{"formula": "hydroxyl-terminated bixbyite In2O3(111) with 3.4 bridging OH groups per square nanometer", "case": "band of the antisymmetric Si-C stretch of CH3 bonded to Si (mixed with the rock of CH3 bonded to Si; one mode per cell) at the reacting site after the step O-H* + SiMe3(NMe2) → O-SiMe3* + HNMe2, slab model with a cell area of 1.8 nm²", "xc": "DFT (PBEsol)", "remark": "the product may have lower forms", "mean length of the stretching bonds [Å]": 1.875}
{"formula": "hydroxylated α-cristobalite SiO2(101) (single silanols, 4.9 OH/nm²)", "case": "band of the Si-O stretch of OH bonded to Si (mixed with the motion of the slab's own bonds; 2 modes per cell) at the reacting site before the step O-HfI3* + H2S → O-HfI2(SH)* + HI (earlier: HfI4 binds at O-H and loses I as HI), slab model with a cell area of 1.6 nm²", "xc": "rev-vdW-DF2", "mean length of the stretching bonds [Å]": 1.629}
{"formula": "otherwise H-terminated Si(001)-2×1", "case": "band of the antisymmetric Ge-H stretch of GeH2 bonded to Ge and Si (one mode per cell) at the reacting site after the step Ge2H6(g) → Ge2H5* + H* (at the two atoms of one dimer (bare Si and bare Si)), slab model with a cell area of 2.4 nm²", "xc": "r²SCAN+rVV10", "remark": "the product may have lower forms", "mean length of the stretching bonds [Å]": 1.534, "Cartesian force constant between the bond's two atoms (along the bond) [eV/Å²]": 15.4}
{"formula": "clean (10-10) facet of wurtzite ZnO", "case": "band of the antisymmetric Zn-O stretch of O bonded to Mo and three Zn (the lower in wavenumber of 2 such; one mode per cell) at the reacting site after the step MoO2Cl2 → MoO2Cl* + Cl*, slab model with a cell area of 1.3 nm²", "xc": "DFT (PBEsol)", "remark": "the product may have lower forms", "mean length of the stretching bonds [Å]": 2.073}
{"formula": "α-Al2O3(0001) (hydroxylated, bridging OH: 15.3 nm⁻²)", "case": "band of the symmetric Ru-C stretch of CH bonded to two C and Ru (one mode per cell) at the reacting site after the step O-H* + Ru(EtCp)2 → O-Ru(EtCp)* + EtCpH, slab model with a cell area of 1.4 nm²", "xc": "DFT (PBEsol)", "remark": "the product may have lower forms", "mean length of the stretching bonds [Å]": 2.095}
{"formula": "pristine W(110) slab", "case": "band of the antisymmetric Si-C stretch of CH3 bonded to Si and W (one mode per cell) at the reacting site after the step SiMe3(NMe2) → SiMe3* + NMe2*, slab model with a cell area of 1.1 nm²", "xc": "rev-vdW-DF2", "remark": "the product may have lower forms", "mean length of the stretching bonds [Å]": 1.928}
{"formula": "InGaZnO4 (amorphous, surface OH: 6.9 nm⁻²)", "case": "band of the symmetric N-C stretch of CH2 bonded to C and N (mixed with the N-Si stretch of SiH2 bonded to N and O; rock of CH3 bonded to C; the lower in wavenumber of 2 such; one mode per cell) at the reacting site before the step O-H* + O-SiH2(NEt2)* → (O)2SiH2* + HNEt2 (earlier: SiH2(NEt2)2 binds at O-H and loses NEt2 as HNEt2), slab model with a cell area of 1.2 nm²", "xc": "r²SCAN+rVV10", "remark": "one small patch, and a learned potential made the glass", "mean length of the stretching bonds [Å]": 1.472, "Cartesian force constant between the bond's two atoms (along the bond) [eV/Å²]": 17.3, "share of the named motion in the band [%]": 38}
{"formula": "β-phase Si3N4 (0001) surface with areal densities of 6.0 NH2/nm² and 6.0 NH/nm²", "case": "band of the antisymmetric N-H stretch of weakly hydrogen-bonded NH2 bonded to Si (7 modes per cell) at the reacting site before the step N-H* + HfI4 → N-HfI3* + HI, slab model with a cell area of 1.5 nm²", "xc": "DFT (PBEsol)", "mean length of the stretching bonds [Å]": 1.023}
{"formula": "O/Ir(111) at θ = 1/4 ML, fcc hollow sites, (2×2)", "case": "band of the Ru-C stretch of CH bonded to two C and Ru (one mode per cell) at the reacting site after the step RuCp2 → C10H9Ru* + H* (RuCp2 dissociates at a C-H bond of a ring), slab model with a cell area of 1.0 nm²", "xc": "rev-vdW-DF2", "remark": "the product may have lower forms", "mean length of the stretching bonds [Å]": 2.181}
{"formula": "AlN(10-10), with one NH2 on each top Al and one H on each top N", "case": "band of the symmetric N-H stretch of weakly hydrogen-bonded NH2 bonded to Al (2 modes per cell) at the reacting site after the step N-H* + N-Hf(NH2)3* → (N)2Hf(NH2)2* + NH3 (earlier: HfCl4 binds at N-H and loses Cl as HCl, then NH3 replaces the grafted group's Cl with NH2, releasing HCl (three times)), 0.9 nm² cell", "xc": "r²SCAN+rVV10", "remark": "the product may have lower forms", "mean length of the stretching bonds [Å]": 1.012, "Cartesian force constant between the bond's two atoms (along the bond) [eV/Å²]": 41.6, "hydrogen-bond length from H to N [Å]": 2.43}
{"formula": "pristine Rh(111) slab", "case": "band of the Al-Cl stretch of Cl bonded to Al (one mode per cell) at the reacting site after the step AlCl3 → AlCl2* + Cl*, slab model with a cell area of 1.0 nm²", "xc": "rev-vdW-DF2", "remark": "the product may have lower forms", "mean length of the stretching bonds [Å]": 2.110}
{"formula": "hydroxylated m-HfO2(-111) with 2.3 terminal and 2.3 bridging OH groups per nm²", "case": "band of the antisymmetric Hf-O stretch of O bonded to three Hf and Ru (one mode per cell) at the reacting site after the step O-H* + Ru(EtCp)(dmpd) → O-Ru(EtCp)* + Hdmpd (dmpd = 2,4-dimethylpentadienyl), slab model with a cell area of 1.3 nm²", "xc": "r²SCAN+rVV10", "remark": "the product may have lower forms", "mean length of the stretching bonds [Å]": 2.130, "Cartesian force constant between the bond's two atoms (along the bond) [eV/Å²]": 4.4}
{"formula": "bare Ru(0001)", "case": "band of the symmetric C-H stretch of CH2 bonded to N and Ru (mixed with the symmetric C-H stretch of CH3 bonded to N; one mode per cell) at the reacting site after the step NMe2* → MeN=CH2* + H* (earlier: NMe2 is adsorbed alone), 1.0 nm² cell", "xc": "DFT (PBEsol)", "remark": "the product may have lower forms", "mean length of the stretching bonds [Å]": 1.110}
{"formula": "clean Si0.25Ge0.75(001)-2×1", "case": "band of the Si-Si stretch of SiH2 bonded to C and Si (mixed with the motion of the slab's own bonds; one mode per cell) at the reacting site after the step SiH3CH3(g) → SiH2CH3* + H* (at the two atoms of one dimer (bare Si and bare Si)), 2.5 nm² cell", "xc": "DFT (PBEsol)", "remark": "the product may have lower forms", "mean length of the stretching bonds [Å]": 2.344}
{"formula": "pristine Mo(110) slab", "case": "band of the C-H stretch of CH3 bonded to Mo and Si (the 3rd highest in wavenumber of 3 such; one mode per cell) at the reacting site before the step F* + SiMe3* → SiMe3F (earlier: SiMe3F dissociates at its bond to F), slab model with a cell area of 1.1 nm²", "xc": "rev-vdW-DF2", "mean length of the stretching bonds [Å]": 1.137}
{"formula": "MgO(111) surface carrying 13.1 bridging OH groups per nm²", "case": "band of the symmetric N-C stretch of CH3 bonded to N (3 modes per cell) at the reacting site after the step O-H* + Hf(NMe2)4 → O-Hf(NMe2)3* + HNMe2, slab model with a cell area of 0.9 nm²", "xc": "DFT (PBEsol)", "remark": "the product may have lower forms", "mean length of the stretching bonds [Å]": 1.445}
{"formula": "clean Si0.5Ge0.5(001)-2×1", "case": "band of the symmetric C-H stretch of CH3 bonded to Si (one mode per cell) at the reacting site after the step SiH3CH3(g) → SiH2CH3* + H* (at the two atoms of one dimer (bare Si and bare Si)), slab model with a cell area of 2.5 nm²", "xc": "r²SCAN+rVV10", "remark": "the product may have lower forms", "mean length of the stretching bonds [Å]": 1.094, "Cartesian force constant between the bond's two atoms (along the bond) [eV/Å²]": 30.2}
{"formula": "otherwise H-covered Ge(110)", "case": "band of the Ge-H stretch of GeH bonded to three Ge (one mode per cell) beside the reacting site before the step SiH4(g) → SiH3* + H* (at two bonded surface atoms (bare Ge and bare Ge)), 1.4 nm² cell", "xc": "DFT (PBEsol)", "mean length of the stretching bonds [Å]": 1.558}
{"formula": "hydroxylated hexagonal La2O3(0001) surface with 10.0 OH/nm²", "case": "band of the O-H stretch of weakly hydrogen-bonded OH bonded to three La (the higher in wavenumber of 2 such; 2 modes per cell) at the reacting site after the step O-H* + HfCl4 → O-HfCl3* + HCl, slab model with a cell area of 1.2 nm²", "xc": "rev-vdW-DF2", "remark": "one of several forms of this termination; the product may have lower forms", "mean length of the stretching bonds [Å]": 0.974}